Computed values

compound; space group; system; theory; remark; maximum zone-center phonon frequency (no LO-TO splitting) [cm-1]
Nb2CrRu; Fm-3m; -; r²SCAN; without LO-TO splitting; 254
trigonal InAl₂NAs₂; #156; -; PET-OMAD-S (machine-learned potential); without LO-TO splitting; 664
orthorhombic ordered Sn₀.₃₇₅Si₀.₁₂₅Ge₀.₅; #38; +1% biaxial strain in the (100) plane; GFN1-xTB (tight binding); without LO-TO splitting; 357
tetragonal FeCo₂Rh; #119; at 4 GPa; r²SCAN; without LO-TO splitting; 290
rhombohedral Mg₂Pb₃S₃Se₂; #166; +1% biaxial strain in the (10-10) plane; PBEsol; without LO-TO splitting; 292
rhombohedral NaRhF₆; #148; -; PBEsol; without LO-TO splitting; 640
cubic InMgBi; #216; at 3 GPa; PET-OMAD-S (machine-learned potential); without LO-TO splitting; 162
monoclinic Nb₃Mo₅; #5; -; PBEsol; without LO-TO splitting; 263
trigonal TlMgRhI₆; #149; -; revPBE0; without LO-TO splitting; 214
ZrAl3-type Pd₃In; -; -; r²SCAN; without LO-TO splitting; 200
monoclinic C₃IN; #11; -; HSE06+D3; without LO-TO splitting; 2377
tetragonal Cd₄SnTe₅; #139; on the lattice of Ca4SnTe5; r²SCAN; without LO-TO splitting; 96